Simulation summary

Crystal & Symmetry & Case & Functional & Remark & Result \\
\hline
Ag2Hg & P-6m2 & - & DFT (LDA) & doubtful: it includes the strain energy of another functional's geometry & relative energy E$_{rel}$ (reference: P6/mmm structure) -23.50 meV per atom \\
boron nitride & - & 2D sheet & DFT (PBEsol) & - & ionization energy 5.90 eV \\